Formula & Space group & System & Method & Remark & Result \\
\hline
isolated neutral Cl–Ar atom pair & - & lowest electronic state found & scalar-relativistic r2SCAN & - & HOMO energy at 1 Å -2.32 eV; HOMO energy at 1.1 Å -2.29 eV; HOMO energy at 1.2 Å -2.26 eV; HOMO energy at 1.3 Å -2.24 eV; HOMO energy at 1.4 Å -2.24 eV; HOMO energy at 1.5 Å -2.01 eV \\
ordered Hf$_{0.5}$Zr$_{0.5}$O$_2$ & P2$_1$, #4 & fluorine at the oxygen position (F$_{\mathrm{O}}$), an ordered alloy, on the 2a site with 2 Zr + 1 Hf + 1 O neighbours at a mean 2.21 Å & HSE06 hybrid DFT & this method missed its lab check & max. stable charge state q 1 e \\
4-atom tantalum cluster on the (110) surface of molybdenum & - & unreacted with the surface & DFT (PBEsol) & the same calculation in r2SCAN+rVV10 missed its lab check & energy of the heaped or upright form less the flat-lying form 2.98 eV \\
a free-standing (011) film of 4 cation layers cut from polar orthorhombic (Pca21) HfO2 & - & polar axis c, 1×2 cell, with 1 × (O²⁻ added on the positive face and O²⁻ taken off on the negative face) per 74 Å² cell, faces named by its polarization as cut & LDA on r2SCAN+rVV10 geometries & not checked against measurements; the film left that phase as it relaxed, and what it became depends on the search & surface excess energy per unit area relative to the parent crystal, averaged over both sides 1.671 J m⁻²; relative energy with the bulk monoclinic (P21/c) phase set to zero 1016.8 meV per cation; formation energy per surface charge pair, referenced to the bare film (negative values are favorable) -3.031 eV; difference in vacuum energy level, positively poled face minus negatively poled face 0.73 eV \\
InGaZnO$_4$ quenched into the amorphous state at 3 K ps⁻¹ & - & In atom (bonded to 5 O at 2.02 to 2.26 Å) (the lower in coupling of 2 such), defect-free, quenched sample 5 & HSE06 on r2SCAN geometries & such values missed their lab check, which had only other elements; a learned potential made the glass; the sign means little, as η is near 1 & ¹¹⁵In quadrupolar coupling constant C_Q -76 MHz \\
NH2 adsorbed on Ru(0001) precovered with 1.3 chd per nm² & - & 1.59 nm² cell, chd: 1,3-cyclohexadiene & rev-vdW-DF2 & this method missed its lab check on clean surfaces; the search may have missed a lower arrangement of the layer; the clean surface's cell may differ in width & change in adsorption energy relative to the clean surface (positive = weaker binding) 0.13 eV \\
In-Ga-Zn oxide (amorphous, 3:1:2 metal atomic ratio) & - & In atom (bonded to 6 O; 3.12 Å from the defect) at interstitial H (charge -1; as a hydroxyl; nearest metals Zn at 2.4 Å, Zn at 2.4 Å, In at 2.6 Å, In at 2.7 Å and In at 2.9 Å) & LAK on r2SCAN geometries & such values missed their lab check, which had only other elements; a learned potential made the glass; the structure isn't a minimum in HSE06; it may ionize in a larger cell; metals trap two of the electrons, and in HSE06 such forms are almost never as stable as charge +1; includes a lasting rearrangement of the glass & ¹¹⁵In quadrupolar coupling constant C_Q 87 MHz \\
gas-phase reaction ScCl2(NCO) → ScCl2 + NCO & - & - & a collision-limit estimate on ωB97M(2)//PBE0-D3(BJ) & not checked against measurements & log₁₀ of the upper-bound high-pressure-limit rate coefficient in s⁻¹ at 200 °C -37.4; log₁₀ of the upper-bound high-pressure-limit rate coefficient in s⁻¹ at 300 °C -27.7; log₁₀ of the upper-bound high-pressure-limit rate coefficient in s⁻¹ at 400 °C -20.9 \\